First-principles data

According to RPBE on rescaled PBEsol geometries, the step along [011] on the Al-terminated (100) surface of cubic nickel monoaluminide (Pm-3m) (unreconstructed, one layer high, from the vicinal (6 -1 1) surface with terraces 12.2 Å wide, third lowest-energy edge termination in PBEsol at midway chemical potentials, whose least coordinated atom is Al with 4 neighbours, with 1 more Al atom per period than the crystal and its terraces would have) (remark: rough, as it depends on the slab's thickness; such dipoles came out smaller than the few measured ones) has a step-induced dipole moment μ per edge repeat (μ > 0 lowers the work function) of -0.250 D.